Calculated properties

## Zn4SiGe3O12 [Cm], +2% biaxial strain in the (010) plane
DFT-HSE06 results
distance from zinc to the furthest atom in its first coordination sphere: 1.981 Å
lattice strain perpendicular to the (010) planes: -0.188 %

## AlGaZn8 [C2/m], biaxially strained by -1% in the (001) plane
DFT-r2SCAN results
distance from zinc to the furthest atom in its first coordination sphere: 2.825 Å
lattice strain perpendicular to the (001) planes: 0.871 %

## CdSTe2Zn2 [C222], biaxially strained by +2% in the (001) plane
DFT-HSE06 results
distance from zinc to the furthest atom in its first coordination sphere: 2.695 Å
lattice strain perpendicular to the (001) planes: -1.697 %

## Hg3S2Se2Zn [Cmm2]
DFT-r2SCAN results
distance from zinc to the furthest atom in its first coordination sphere: 2.477 Å

## MgTe2Zn [Pmn2_1], +3% strain applied along the [100] axis
DFT-HSE06 results
distance from zinc to the furthest atom in its first coordination sphere: 2.713 Å
mean strain normal to the load axis: -0.885 %

## Ag2Zn5Al [Pbam]
DFT-r2SCAN results
distance from zinc to the furthest atom in its first coordination sphere: 2.835 Å

## Ag2SSnTe3Zn [Cm], biaxially strained by +1% in the (001) plane
DFT-PBEsol results
distance from zinc to the furthest atom in its first coordination sphere: 2.692 Å
lattice strain perpendicular to the (001) planes: -1.359 %

## MgO2Zn [C2/m], biaxially strained by -1.5% in the (001) plane
DFT-r2SCAN results
distance from zinc to the furthest atom in its first coordination sphere: 2.150 Å
lattice strain perpendicular to the (001) planes: 1.004 %

## O6V2Zn [C2], -1% strain applied along the [100] axis
DFT-PBEsol results
distance from zinc to the furthest atom in its first coordination sphere: 1.979 Å
mean strain normal to the load axis: -0.042 %

## N2Zn3 [Fmmm]
DFT-r2SCAN results
distance from zinc to the furthest atom in its first coordination sphere: 2.206 Å

## SeTe2Zn3 [C222], biaxially strained by +1.5% in the (001) plane
DFT-HSE06 results
distance from zinc to the furthest atom in its first coordination sphere: 2.700 Å
lattice strain perpendicular to the (001) planes: -1.227 %

## Sr3Zn2Sn2 [Immm], -1.5% biaxial strain in the (001) plane
DFT-r2SCAN results
distance from zinc to the furthest atom in its first coordination sphere: 2.674 Å
lattice strain perpendicular to the (001) planes: 1.013 %

## wurtzite-stannite Cu2Se4SiZn
DFT-r2SCAN results
distance from zinc to the furthest atom in its first coordination sphere: 2.496 Å

## Ir2NiOsTa2Zn2 [C222], pressurized to 15 GPa
DFT-r2SCAN results
distance from zinc to the furthest atom in its first coordination sphere: 2.924 Å
relative volume change: -5.123 %

## MgSe4TeZn4 [Imm2]
DFT-r2SCAN results
distance from zinc to the furthest atom in its first coordination sphere: 2.606 Å

## Rh3Zn [Imm2], biaxially strained by +1.5% in the (100) plane
DFT-r2SCAN results
distance from zinc to the furthest atom in its first coordination sphere: 2.753 Å
lattice strain perpendicular to the (100) planes: -1.069 %

## Cd3Hg2Te6Zn [Cm], biaxially strained by -1.5% in the (001) plane
DFT-r2SCAN results
distance from zinc to the furthest atom in its first coordination sphere: 2.680 Å
lattice strain perpendicular to the (001) planes: 1.322 %

## AuZn5 [P2_1/m], biaxially strained by -1.5% in the (010) plane
DFT-r2SCAN results
distance from zinc to the furthest atom in its first coordination sphere: 2.976 Å
lattice strain perpendicular to the (010) planes: 1.375 %

## Al2Cu3Zn [Imma], biaxially strained by -1.2% in the (001) plane
DFT-r2SCAN results
distance from zinc to the furthest atom in its first coordination sphere: 2.562 Å
lattice strain perpendicular to the (001) planes: 0.720 %

## Ag2AuCu3Zn8 [Pm], pressurized to 2.5 GPa
DFT-r2SCAN results
remark: doubtful: the cell's symmetry or starting geometry may have kept it from a lower structure
distance from zinc to the furthest atom in its first coordination sphere: 3.113 Å
relative volume change: -5.367 %

## Cu2S2Se2SiZn [Fmm2], pressurized to 12 GPa
DFT-HSE06 results
distance from zinc to the furthest atom in its first coordination sphere: 2.370 Å
relative volume change: -11.59 %

## Al6Eu2MgZn [C222], biaxially strained by +3% in the (100) plane
DFT-PBEsol results
distance from zinc to the furthest atom in its first coordination sphere: 2.629 Å
lattice strain perpendicular to the (100) planes: -1.353 %

## CdCu4Ge2S2Se6Zn [Cm], pressurized to 3 GPa
DFT-HSE06 results
distance from zinc to the furthest atom in its first coordination sphere: 2.490 Å
relative volume change: -4.158 %

## Hf4Pt4Zn3Cd [P-1], +2.4% biaxial strain in the (010) plane
DFT-r2SCAN results
distance from zinc to the furthest atom in its first coordination sphere: 3.360 Å
lattice strain perpendicular to the (010) planes: -1.898 %

## Cu2ZnGeTe4 [Ama2], +0.75% uniaxial strain along [010]
DFT-r2SCAN results
distance from zinc to the furthest atom in its first coordination sphere: 2.661 Å
mean strain normal to the load axis: -0.216 %

## C2H6Zn [P21/c], at 1 GPa
r2SCAN+D3(BJ) results
distance from zinc to the furthest atom in its first coordination sphere: 1.929 Å
relative volume change: -8.188 %

## LaPdZn [Pnma], -1% strain applied along the [001] axis
DFT-r2SCAN results
distance from zinc to the furthest atom in its first coordination sphere: 2.751 Å
mean strain normal to the load axis: 0.434 %

## GaRhZn2 [P2_1/m], biaxially strained by +0.5% in the (001) plane
DFT-r2SCAN results
distance from zinc to the furthest atom in its first coordination sphere: 2.881 Å
lattice strain perpendicular to the (001) planes: -0.362 %

## P14SnZn [Pnma], -3% strain applied along the [010] axis
DFT-HSE06 results
distance from zinc to the furthest atom in its first coordination sphere: 2.488 Å
mean strain normal to the load axis: 0.717 %